Calculated properties

| compound | symmetry | functional | remark | result |
|---|---|---|---|---|
| KMg4Sb3 | R-3m | DFT-HSE06 | without LO-TO splitting | highest zone-center phonon 309 cm⁻¹ |
| half-Heusler PtTiGe | F-43m, cubic | SOGGA11 | - | lowest optical phonon at the zone centre (negative if imaginary) 197.1 cm⁻¹ |
| Pt2MgYSb2 | P-4m2, tetragonal | sX-LDA | - | computed band gap 0.00 eV |
| ordered Ga0.4Al0.6As0.6Sb0.4 | Imm2, orthorhombic | DSH | - | computed band gap 1.51 eV |